{"formula": "Cs2Cd2F4BrCl", "sg": "I4mm", "xc": "PBEsol+D3(BJ)", "calculated band gap [eV]": 2.9}
{"formula": "ordered In0.375Ga0.625P", "sg": "P3m1", "xc": "DFT (PBEsol)", "CBM effective mass [m0]": 0.17}
{"formula": "Cu5Sn", "sg": "C2/m", "case": "using the Pt5Sn cell parameters", "xc": "hybrid DFT (HSE06)", "density of states within about 0.2 eV of the Fermi energy [states/eV per atom]": 0.232}
{"formula": "WMo2Ru2", "sg": "Fmm2", "xc": "r2SCAN+rVV10", "density of states within about 0.4 eV of the Fermi energy [states/eV per atom]": 0.872}
{"formula": "MgZn3Se3Te", "sg": "Amm2", "xc": "DFT (r2SCAN)", "mean clamped-ion dielectric constant": 6.153, "directionally averaged long-wavelength refractive index": 2.480}
{"formula": "Ca2InSn", "sg": "P4/mmm", "xc": "hybrid DFT (HSE06)", "remark": "without LO-TO splitting", "ω_max(Γ) [cm^-1]": 212}
{"formula": "AtCl3", "sg": "Cmc21", "xc": "r2SCAN+D3(BJ)", "lowest ω_opt(Γ) (< 0 if imaginary) [cm^-1]": 27.59}
{"formula": "Ti2AuZn", "sg": "I4/mmm", "xc": "PBEsol+DMFT", "calculated band gap [eV]": 0.0}
{"formula": "PdGa", "sg": "Pm-3m", "xc": "DFT (r2SCAN)", "ρ [g/cm3]": 10.03, "mean nearest-neighbour (NN) spacing [Å]": 2.666, "unit-cell edge length a [Å]": 3.079, "average of the 8 shortest interatomic distances from the Pd site [Å]": 2.666}
{"formula": "PdCoIn2", "sg": "Fm-3m", "xc": "HSE12s", "net spin moment [μB/atom]": 0.4}
{"formula": "B2NP", "sg": "I-42d", "case": "at 3 GPa", "xc": "DFT (r2SCAN)", "atomic volume [A^3/atom]": 8}
{"formula": "Mo2NbSi2", "sg": "P4/mbm", "xc": "SevenNet-l3i5 (machine-learned potential)", "C44 [GPa]": 98.58, "VRH Poisson's ratio": 0.350, "aggregate compressional wave velocity V_P [km s⁻¹]": 6.426, "aggregate shear-wave velocity V_S [km s⁻¹]": 3.088, "Debye temperature derived from elastic moduli [K]": 417.6}
{"formula": "CoGe2N2S2", "sg": "C2/m", "case": "under 2 GPa", "xc": "r2SCAN+rVV10", "ρ [g/cm3]": 5.489, "mean nearest-neighbour (NN) spacing [Å]": 2.039, "average distance from the Ge site to its first coordination shell [Å]": 1.944}
{"formula": "Ca2ScNbO6", "sg": "Fm-3m", "xc": "DFT (r2SCAN)", "E_form [eV/atom]": -3.3}
{"formula": "Li2CdI4", "sg": "Cmmm", "xc": "DFT (r2SCAN)", "calculated band gap [eV]": 2.6}
{"formula": "Mg3CdZn2O6", "sg": "P3m1", "xc": "DFT (r2SCAN)", "atomic volume [A^3/atom]": 13}
{"formula": "Sc3CuGa5", "sg": "P-62m", "xc": "hybrid DFT (HSE06)", "lowest ω_opt(Γ) (< 0 if imaginary) [cm^-1]": 102.2}
{"formula": "ordered Ga0.5Al0.5Te0.125Se0.875", "sg": "P3m1", "case": "ε_[11-20] = -1%, uniaxial", "xc": "PET-MAD-S 1.6+D3(BJ) (machine-learned potential)", "atomic volume [A^3/atom]": 25}
{"formula": "tetragonal KN3", "sg": "I4/mcm", "case": "-2% uniaxial strain along [100]", "expt.": "unstrained KN3 (I4/mcm): a = 6.113, c = 7.094 Å (X-ray diffraction); unstrained KN3 (body-centred tetragonal, I4/mcm): density 2.04 g/cm³", "xc": "DFT (r2SCAN)", "length of lattice vector c [Å]": 7.056, "ρ [g/cm3]": 2.081, "mean nearest-neighbour (NN) spacing [Å]": 1.612, "minimum distance from N to its nearest neighbors [Å]": 1.176, "longest N bond length in the first coordination shell [Å]": 1.176, "mean ε_trans [%]": 0.603}
{"formula": "LaAuZn2Si", "sg": "Imm2", "xc": "DFT (PBEsol)", "electron-phonon resistivity at 300 K [μΩ cm]": 20}
{"formula": "OsB (osmium monoboride)", "sg": "Immm", "xc": "DFT (PBEsol)", "density of states within about 0.2 eV of the Fermi energy [states/eV per atom]": 0.224, "Fermi velocity averaged over the Fermi surface [10⁵ m/s]": 7.916, "direction-averaged ω_p [eV]": 6.150, "direction-averaged ρλ [10⁻¹⁶ Ω m²]": 11.03}
{"formula": "ordered Ba0.5Ca0.5Ge2Se5", "sg": "P1", "xc": "DFT (PBEsol)", "Debye temperature derived from elastic moduli [K]": 186.1}
{"formula": "KLi2SbS4", "sg": "I-42m", "xc": "DFT (r2SCAN)", "ε(0)": 7}
{"formula": "ordered Cd0.6Hg0.4Te", "sg": "R3m", "xc": "Stillinger-Weber (force field)", "bulk modulus [GPa]": 42}